r²SCAN+rVV10 run on Y3Ag4InS8 (space group R-3m) finished: nearest neighbours (In–S) = 2.68 Å, nearest neighbours (Y–S) = 2.72 Å, nearest neighbours (Ag–S) = 2.76 Å
r2SCAN run on Ca2PtSi2 (space group C2/m) finished: nearest neighbours (Pt–Si) = 2.45 Å, nearest neighbours (Ca–Pt) = 2.86 Å
r2SCAN run on PaC (space group Fm-3m) finished: nearest neighbours (Pa–C) = 2.54 Å
r2SCAN run on CaLaPd4 (space group F-43m) finished: nearest neighbours (Pd–Pd) = 2.73 Å, nearest neighbours (Ca–Pd) = 3.21 Å, nearest neighbours (La–Pd) = 3.22 Å
r2SCAN run on Y5RhAu4 (space group P4/mmm) finished: nearest neighbours (Y–Rh) = 3.00 Å, nearest neighbours (Y–Au) = 3.09 Å
r2SCAN run on Y2Cu3Al (space group P6_3/mmc) finished: nearest neighbours (Cu–Al) = 2.60 Å, nearest neighbours (Y–Cu) = 2.96 Å
r²SCAN+rVV10 run on BiAuBr6 (space group P-1) finished: nearest neighbours (Au–Br) = 2.44 Å, nearest neighbours (Bi–Br) = 2.78 Å
r2SCAN run on FrNaSO4 (space group P2_1/m) finished: nearest neighbours (S–O) = 1.48 Å, nearest neighbours (Na–O) = 2.29 Å, nearest neighbours (Fr–O) = 3.17 Å
r²SCAN+U run on Co2Fe3W(PO4)6 (space group R3) finished: nearest neighbours (P–O) = 1.50 Å, nearest neighbours (Fe–O) = 1.91 Å, nearest neighbours (W–O) = 1.91 Å, nearest neighbours (Co–O) = 2.11 Å
r²SCAN+rVV10 run on C8H10N2O3 (space group Cc) finished: nearest neighbours (H–N) = 1.03 Å, nearest neighbours (C–H) = 1.08 Å, nearest neighbours (C–O) = 1.23 Å, nearest neighbours (C–N) = 1.29 Å
r2SCAN run on SrGaSn (space group P63/mmc) finished: nearest neighbours (Ga–Sn) = 2.76 Å, nearest neighbours (Sr–Ga) = 3.13 Å, nearest neighbours (Sr–Sn) = 3.43 Å
r²SCAN+rVV10 run on K2SmTmTe4 (space group P2/m) finished: nearest neighbours (Tm–Te) = 3.06 Å, nearest neighbours (Sm–Te) = 3.13 Å, nearest neighbours (K–Te) = 3.45 Å
r2SCAN run on Sr2Pt3In5 (space group Cmc2_1) finished: nearest neighbours (Pt–In) = 2.74 Å, nearest neighbours (Sr–Pt) = 2.97 Å
r2SCAN run on Co5RhGa6 (space group Cmmm) finished: nearest neighbours (Co–Ga) = 2.45 Å, nearest neighbours (Rh–Ga) = 2.53 Å
r2SCAN run on FePdPtCu (space group I-4m2) finished: nearest neighbours (Fe–Pd) = 2.63 Å, nearest neighbours (Fe–Pt) = 2.63 Å, nearest neighbours (Pd–Cu) = 2.63 Å
r2SCAN run on Y5Mg3 (space group P4/mmm) finished: nearest neighbours (Y–Mg) = 3.30 Å